Br<sub>6</sub>Rb<sub>2</sub>SnZn (R-3)
functional: HSE
calculated electronic band gap: 2.11 eV

ScAlO3 (R-3)
functional: HSE
calculated electronic band gap: 6.37 eV

FeMn<sub>3</sub>Ni<sub>2</sub>O<sub>24</sub>P<sub>6</sub> (P1)
functional: HSE
calculated electronic band gap: 2.07 eV

C16H10N4O5 (C2/c)
functional: HSE
calculated electronic band gap: 3.41 eV

BaF<sub>8</sub>Li<sub>2</sub>Zr (I-4)
functional: HSE
calculated electronic band gap: 8.35 eV

Cd<sub>2</sub>InLiSe<sub>4</sub> (Cm)
functional: HSE
calculated electronic band gap: 1.70 eV

C<sub>19</sub>H<sub>14</sub>Cl<sub>2</sub>O<sub>3</sub> (P2<sub>1</sub>)
functional: r²SCAN+rVV10
calculated electronic band gap: 3.45 eV

sodium tetrahydroxyborate (NaB(OH)<sub>4</sub>) (P2<sub>1</sub>2<sub>1</sub>2<sub>1</sub>)
functional: r²SCAN
calculated electronic band gap: 5.94 eV

Ag<sub>3</sub>Cs<sub>3</sub>Sb<sub>2</sub> (R-3m)
functional: r²SCAN+rVV10
calculated electronic band gap: 1.48 eV

C<sub>2</sub>LiO<sub>6</sub>Yb (C2/c)
functional: HSE
calculated electronic band gap: 3.68 eV

Ge<sub>4</sub>O<sub>9</sub>Sr (P321)
functional: GW (G0W0@r²SCAN)
calculated electronic band gap: 6.19 eV

AgNSr<sub>2</sub> (R3m)
functional: r²SCAN+rVV10
calculated electronic band gap: 0.27 eV

NiO<sub>12</sub>Te<sub>4</sub> (P1)
functional: r²SCAN+U
calculated electronic band gap: 0.69 eV

FeFrSe<sub>2</sub> (C2/c)
functional: HSE
calculated electronic band gap: 2.17 eV

As<sub>4</sub>S<sub>3</sub>Se<sub>2</sub> (C2/c)
functional: HSE
calculated electronic band gap: 1.37 eV

AmO<sub>4</sub>U (R-3m)
functional: HSE
calculated electronic band gap: 1.98 eV